DFT results

compound & symmetry & system & theory & remark & result \\
\hline
m-hafnium oxide & - & carbon in an interstitial position (C_i), net spin moment: 1 μB for charge +3, 0 μB for charge +2, metastable defect configuration for charge +3 & HSE06 & one charge is never the lowest (negative U); the host also self-traps holes; such barriers missed their lab check, and real ones can be far lower & classical capture barrier from the configuration-coordinate curves (hole capture at charge +2) 0.04 eV; Marcus capture barrier (hole capture at charge +2) 0.06 eV \\
beta-Si3N4 & P63/m & interstitial C, net spin 1 μB at charge -1 and 0 μB at charge -2, in a metastable form at charge -2 & r2SCAN & one vibration describes it poorly; such barriers missed their lab check, and real ones can be far lower & classical capture barrier from the configuration-coordinate curves (electron capture at charge -1) 0.64 eV; Marcus capture barrier (electron capture at charge -1) 0.06 eV; Marcus capture barrier (hole capture at charge -2) 0.72 eV \\
wurtzite GaN & P63mc & Nb on Ga's site, net spin 1 μB at charge +1 and 2 μB at charge 0 & HSE06 & such barriers missed their lab check, and real ones can be far lower & classical capture barrier from the configuration-coordinate curves (electron capture at charge +1) 0.08 eV; Marcus capture barrier (electron capture at charge +1) 0.08 eV; Marcus capture barrier (hole capture at charge 0) 2.35 eV \\